DFT results

In5Al2N2P5 in Imm2, no. 44 / HSE06 / theoretical widest gap near the Fermi level: 0.550 eV / theoretical gap between filled and empty levels: 0.550 eV
HgGaTeI in P3m1, no. 156, two-dimensional (2D) nanosheet, 2-layer slab / optB88-vdW (remark: doubtful) / electron affinity: 4.0 eV
Cd7ZnS8 in Imm2 / PBEsol+U / theoretical gap between filled and empty levels: 0.150 eV
Hf2MnB2 in P4/mbm, no. 127, (1 0 1)-oriented surface, t_film = 7.3 Å / PBEsol / work function: 3.7 eV